Rh (space group Fm-3m, no. 225), H-N interstitial pair, 108-site supercell, 4.66 Å apart, sharing no host neighbours, H beside 6 Rh, N beside 6 Rh
functional: RPBE on rescaled r²SCAN geometries
remark: not checked against measurements
pair binding energy (positive when binding is favorable): -0.012 eV

Co (space group Fm-3m, no. 225), defect pair of manganese and off-center fluorine, each replacing one cobalt atom,, 108-site supercell, 2.05 Å apart, on lattice sites 2.48 Å apart, sharing 2 host neighbours, F beside 2 Co
functional: PBEsol on rescaled r²SCAN geometries
remark: the same calculation in r2SCAN missed its lab check on indium's pairs in Cu and Ag; may include binding to the vacancy beside F
pair binding energy (positive when binding is favorable): 0.270 eV

Ru (space group P63/mmc), Ti-Cl pair (Ti on Ru's site and Cl off-centre on a vacant Ru site), 96-site supercell, 3.71 Å apart, on lattice sites 4.27 Å apart, sharing 3 host neighbours, Cl beside 3 Ru
functional: PBEsol on rescaled r²SCAN geometries
remark: the same calculation in r2SCAN missed its lab check on indium's pairs in Cu and Ag; may include binding to the vacancy beside Cl
pair binding energy (positive when binding is favorable): -0.026 eV

isolated Mo atom on a suspended pristine 1T-PtSe2 monolayer
functional: HSE06+rVV10 on r²SCAN+rVV10 geometries
remark: the same calculation in r2SCAN+rVV10 missed its lab check; may not be converged; at its deepest site the atom has taken the place of one Pt, which it pushed off
Eb at the lowest-energy site, relative to the free atom (positive = bound): 3.55 eV

Mo (space group Im-3m, no. 229), Cu-P complex formed by replacing two Mo atoms with one Cu and one P, 108-site supercell, 2.64 Å apart, on lattice sites 2.73 Å apart, sharing 3 host neighbours
functional: r2SCAN
remark: this method missed its lab check on indium's pairs in Cu and Ag; may not be converged with the k-mesh
pair binding energy (positive when binding is favorable): -0.036 eV

one In atom on a suspended 1H-MoS2 monolayer having a single upper-face S vacancy, with 2% biaxial tensile strain
functional: r²SCAN+rVV10
remark: this method missed its lab check
Eb at the lowest-energy site, relative to the free atom (positive = bound): 2.75 eV
relative energy of the deepest site (zero: In atom in its bulk): -0.11 eV
ΔE at the most stable site, relative to an adatom on the defect-free sheet: -1.03 eV

Al1 Ni1 (space group Pm-3m, no. 221), defect complex of Mn_Al with off-centre O_Ni, CsCl type structure, 108-site supercell, 4.52 Å apart, on lattice sites 4.75 Å apart, sharing no host neighbours, O beside 4 Al and 1 Ni
functional: PBEsol on rescaled r²SCAN geometries
remark: not checked against measurements; may include binding to the vacancy beside O
pair binding energy (positive when binding is favorable): 0.015 eV

Ni1 Si1 (space group Pnma, no. 62), defect pair of platinum and off-center carbon, each replacing one nickel atom,, MnP type structure, 96-site supercell, 3.37 Å apart, on lattice sites 2.69 Å apart, sharing 1 host neighbour, C beside 4 Si and 1 Ni
functional: RPBE on rescaled r²SCAN geometries
remark: not checked against measurements; may include binding to the vacancy beside C; the interaction reaches far, so further shells and periodic images may matter
pair binding energy (positive when binding is favorable): -0.060 eV

Cu (space group Fm-3m, no. 225), Co-Ti complex formed by replacing two Cu atoms with one Co and one Ti, 108-site supercell
functional: r2SCAN
remark: this method missed its lab check on indium's pairs in Cu and Ag; the functionals find different magnetic states; a lower filling of the d orbitals may be missing
binding energy Eb in the most energetically favorable arrangement identified (positive values indicate attraction): 0.158 eV

single Mg atom on unsupported 1H-phase MoTe2 monolayer with one Mo atom removed
functional: rev-vdW-DF2 on r²SCAN+rVV10 geometries
remark: the same calculation in r2SCAN+rVV10 missed its lab check
Eb at the lowest-energy site, relative to the free atom (positive = bound): 2.98 eV
ETS − E_free atom for penetration through the sheet: -2.98 eV
ΔE at the most stable site, relative to an adatom on the defect-free sheet: -2.70 eV
relative energy of the pass-through transition state (zero: adatom on pristine sheet): -2.70 eV

Ir (space group Fm-3m, no. 225), oxygen-sulfur complex with each atom occupying its own iridium vacancy in an off-centre position, 108-site supercell, 2.73 Å apart, on lattice sites 2.72 Å apart, sharing no host neighbours, O beside 3 Ir, S beside 3 Ir
functional: PBEsol on rescaled r²SCAN geometries
remark: the same calculation in r2SCAN missed its lab check on indium's pairs in Cu and Ag; may include binding to the vacancies beside the guests
pair binding energy (positive when binding is favorable): 0.773 eV

RuAl (space group Pm-3m), H-O pair (interstitial H and interstitial O), CsCl type structure, 108-site supercell, 3.95 Å apart, sharing no host neighbours, H beside 2 Ru and 2 Al, O beside 2 Al
functional: PBEsol on rescaled r²SCAN geometries
remark: not checked against measurements
pair binding energy (positive when binding is favorable): -0.027 eV

Na adatom on free-standing 1H-phase MoS2 monolayer under 6% biaxial tension with a top-face and a bottom-face S vacancy placed as close as possible
functional: RPBE on r²SCAN+rVV10 geometries
remark: the same calculation in r2SCAN+rVV10 missed its lab check
Eb at the lowest-energy site, relative to the free atom (positive = bound): 2.21 eV
ΔE at the most stable site, relative to an adatom on the defect-free sheet: -0.48 eV

one Sc atom on free-standing monolayer 1H-MoTe2 with two Te vacancies, one in each face and as close as they can be
functional: r²SCAN+rVV10
remark: this method missed its lab check; at its deepest site the atom has taken the place of one Mo, which it pushed off
Eb at the lowest-energy site, relative to the free atom (positive = bound): 4.88 eV
relative energy of the deepest site (zero: Sc atom in its bulk): -0.68 eV
ΔE at the most stable site, relative to an adatom on the defect-free sheet: -3.02 eV

Al (space group Fm-3m, no. 225), H-N interstitial pair, 108-site supercell, 2.30 Å apart, sharing 2 host neighbours, H beside 4 Al, N beside 4 Al
functional: RPBE on rescaled r²SCAN geometries
remark: not checked against measurements
pair binding energy (positive when binding is favorable): 0.138 eV

one S atom on free-standing graphene with a four-atom hole (one C and its three neighbours)
functional: r²SCAN+rVV10
remark: barely checked against measurements
Eb (most stable site, vs. free atom, positive when bound): 5.06 eV
ΔE vs a pristine-sheet adatom (deepest site): -4.49 eV